Calculated properties

a mean-field microkinetic model on rev-vdW-DF2 (worse than guessing on published processes) gives thermal ALD of NbSi2 on Si-terminated NbSi2(10-12) from NbH3Cp2, then SiH4, then H2 (doses: 10 Pa for 2 s then 100 Pa for 10 s then 100 Pa for 10 s, with 5 s purges) (remark: this model missed its lab check; the model has no sink for the precursor's carbon, so any that stays limits growth; saturation is unsure, as dense layers rebuild the surface; no growth of NbSi2; that may be false, as this functional puts deposition too far uphill) a net Nb GPC at 100 °C of 0.00 atoms/nm² and a net Si GPC at 100 °C of 0.00 atoms/nm².